DFT results

According to SevenNet-l3i5+D3(BJ) (machine-learned potential), Ge2 N4 Si1 (space group P2$_1$/m) (-1.6% biaxial strain in the (010) plane) has a volume of 11.5 Å³/atom.

At the SCAN level, Al2 Ga2 N5 Sc1 (space group R3m) (at 5 GPa) shows a volume of 11.3 Å³/atom.